DFT results

r2SCAN+U run on trigonal CsFePdF6 (P312) finished: Cs 5p orbital occupancy per atom = 6.0, barycentre of the filled part of the Cs 5p band referenced to the valence band edge Ev = -5.78 eV, Fe 3d orbital occupancy per atom = 5.5, barycentre of the filled part of the Fe 3d band referenced to the valence band edge Ev = -6.21 eV, Pd 4d orbital occupancy per atom = 8.3, barycentre of the filled part of the Pd 4d band referenced to the valence band edge Ev = -1.42 eV
r2SCAN run on cubic La2AgIn (Fm-3m) finished: In 5s orbital occupancy per atom = 1.2, mean energy of the filled indium 5s states measured from the Fermi level = -5.30 eV, In 5p orbital occupancy per atom = 2.3, mean energy of the filled indium 5p states measured from the Fermi level = -1.18 eV
r2SCAN+U run on orthorhombic RaEu2NiO5 (Immm) finished: Eu 5d orbital occupancy per atom = 1.3, barycentre of the filled part of the Eu 5d band referenced to the valence band edge Ev = -2.97 eV, Eu 4f orbital occupancy per atom = 6.2, barycentre of the filled part of the Eu 4f band referenced to the valence band edge Ev = -1.21 eV, Ni 3d orbital occupancy per atom = 8.2, barycentre of the filled part of the Ni 3d band referenced to the valence band edge Ev = -3.06 eV
r2SCAN run on cubic HfTaMnFe (F-43m) finished: Fe 3d orbital occupancy per atom = 6.9, mean energy of the filled iron 3d states measured from the Fermi level = -2.21 eV
r2SCAN run on MgAg7Zn5 (Imm2) finished: Ag 4d orbital occupancy per atom = 9.9, mean energy of the filled silver 4d states measured from the Fermi level = -5.09 eV, Zn 3d orbital occupancy per atom = 10, mean energy of the filled zinc 3d states measured from the Fermi level = -7.78 eV
r2SCAN run on orthorhombic CaPt5Sb2 (Immm) finished: Pt 5d orbital occupancy per atom = 9.1, mean energy of the filled platinum 5d states measured from the Fermi level = -3.37 eV, Sb 5s orbital occupancy per atom = 1.6, mean energy of the filled antimony 5s states measured from the Fermi level = -10.59 eV, Sb 5p orbital occupancy per atom = 3.4, mean energy of the filled antimony 5p states measured from the Fermi level = -4.79 eV
r2SCAN run on triclinic AgBi3O2(PO4)2 (P1) finished: Ag 4d orbital occupancy per atom = 9.9, barycentre of the filled part of the Ag 4d band referenced to the valence band edge Ev = -1.64 eV, Bi 6s orbital occupancy per atom = 1.8, barycentre of the filled part of the Bi 6s band referenced to the valence band edge Ev = -8.75 eV, Bi 6p orbital occupancy per atom = 1.3, barycentre of the filled part of the Bi 6p band referenced to the valence band edge Ev = -4.59 eV
r2SCAN run on tetragonal CdMnGa4S8 (P-4) finished: Cd 4d orbital occupancy per atom = 10, barycentre of the filled part of the Cd 4d band referenced to the valence band edge Ev = -7.77 eV, Mn 3d orbital occupancy per atom = 5.3, barycentre of the filled part of the Mn 3d band referenced to the valence band edge Ev = -2.26 eV, Ga 4s orbital occupancy per atom = 1.0, barycentre of the filled part of the Ga 4s band referenced to the valence band edge Ev = -7.58 eV
r2SCAN+rVV10 run on CdCl2-type CdBr2 finished: Cd 4d orbital occupancy per atom = 10, barycentre of the filled part of the Cd 4d band referenced to the valence band edge Ev = -7.00 eV, Br 4p orbital occupancy per atom = 5.6, barycentre of the filled part of the Br 4p band referenced to the valence band edge Ev = -1.42 eV
r2SCAN+rVV10 run on RbKMnS3 (P-1) finished: Rb 4p orbital occupancy per atom = 6.0, barycentre of the filled part of the Rb 4p band referenced to the valence band edge Ev = -10.57 eV, K 3p orbital occupancy per atom = 6.0, barycentre of the filled part of the K 3p band referenced to the valence band edge Ev = -13.34 eV, Mn 3d orbital occupancy per atom = 5.5, barycentre of the filled part of the Mn 3d band referenced to the valence band edge Ev = -2.93 eV
r2SCAN run on tetragonal Ta4VSi3 (I4/mcm) finished: Ta 5d orbital occupancy per atom = 4.2, mean energy of the filled tantalum 5d states measured from the Fermi level = -2.71 eV, V 3d orbital occupancy per atom = 4.0, mean energy of the filled vanadium 3d states measured from the Fermi level = -1.81 eV, Si 3p orbital occupancy per atom = 2.9, mean energy of the filled silicon 3p states measured from the Fermi level = -4.08 eV
r2SCAN run on Sr2Pd3PtSb4 (P-4m2) finished: Pd 4d orbital occupancy per atom = 9.4, mean energy of the filled palladium 4d states measured from the Fermi level = -3.36 eV, Pt 5d orbital occupancy per atom = 9.2, mean energy of the filled platinum 5d states measured from the Fermi level = -3.32 eV, Sb 5s orbital occupancy per atom = 1.7, mean energy of the filled antimony 5s states measured from the Fermi level = -9.71 eV
r2SCAN run on tetragonal ordered Hf0.5Ti0.5Rh2Zn (P4/mmm) finished: Hf 5d orbital occupancy per atom = 3.0, mean energy of the filled hafnium 5d states measured from the Fermi level = -3.43 eV, Ti 3d orbital occupancy per atom = 2.7, mean energy of the filled titanium 3d states measured from the Fermi level = -2.85 eV, Rh 4d orbital occupancy per atom = 8.5, mean energy of the filled rhodium 4d states measured from the Fermi level = -3.09 eV
r2SCAN run on tetragonal TiIn (P4/mmm) finished: Ti 3d orbital occupancy per atom = 2.9, mean energy of the filled titanium 3d states measured from the Fermi level = -1.44 eV, In 5s orbital occupancy per atom = 1.1, mean energy of the filled indium 5s states measured from the Fermi level = -6.38 eV, In 5p orbital occupancy per atom = 2.5, mean energy of the filled indium 5p states measured from the Fermi level = -3.22 eV
r2SCAN+rVV10 run on TlAgHg2Cl8 (P-1) finished: Tl 6s orbital occupancy per atom = 1.1, barycentre of the filled part of the Tl 6s band referenced to the valence band edge Ev = -7.02 eV, Tl 6p orbital occupancy per atom = 1.3, Ag 4d orbital occupancy per atom = 9.9, barycentre of the filled part of the Ag 4d band referenced to the valence band edge Ev = -1.79 eV, Hg 5d orbital occupancy per atom = 9.9
r2SCAN run on triclinic AgUO2(AsO4) (P-1) finished: Ag 4d orbital occupancy per atom = 9.9, barycentre of the filled part of the Ag 4d band referenced to the valence band edge Ev = -1.05 eV, U 6d orbital occupancy per atom = 1.7, barycentre of the filled part of the U 6d band referenced to the valence band edge Ev = -4.09 eV, U 5f orbital occupancy per atom = 2.6, barycentre of the filled part of the U 5f band referenced to the valence band edge Ev = -2.45 eV